compound, symmetry, system, theory, result, expt.
rock-salt LaSb, Fm-3m, +2% biaxial strain in the (001) plane, PET-OMat-S (machine-learned potential), minimum optical phonon frequency ω_min at the Γ point (imaginary modes negative) 90.40 cm⁻¹, -
rock-salt ScSb, -, -, optB88-vdW, bulk modulus B0 69 GPa, bulk modulus 58 GPa
Mo2Se3Te, P3m1, +1% biaxial strain in the (0001) plane, LDA, me* 0.55 mₑ, -
In4SbP3, #215, in the unit cell of In4SbAs3, SevenNet-l3i5 (machine-learned potential), polycrystalline longitudinal sound velocity 3.864 km/s; polycrystalline transverse sound velocity 2.370 km/s; Debye temperature from elastic constants 247.3 K, -